Calculations on a Ga atom occupying a Zn lattice site (Ga(Zn)) in stannite-type copper zinc germanium selenide (1 in 4) with PET-MAD-S 1.6 (machine-learned potential) yield a substitution energy E_sub of 0.61 eV.
Calculations on a Zn atom occupying an Al lattice site (Zn(Al)) in La₅Pd₂Al (space group Fmmm, no. 69) (1 in 4) with SevenNet-0 (machine-learned potential) yield a substitution energy E_sub of 0.31 eV.
Calculations on a Zn atom occupying a Cu lattice site (Zn(Cu)) in Hf₄CuGaC₂ (space group P-6m2, no. 187) (1 in 4) with r2SCAN+rVV10 yield a substitution energy E_sub of -0.41 eV.
Calculations on Ag substituting for Cu in Cu2CdSnSe2Te2 (space group Fmm2) (1 in 8) with rev-vdW-DF2 (remark: doubtful: it includes the strain energy of another functional's geometry) yield a substitution energy E_sub of 0.17 eV.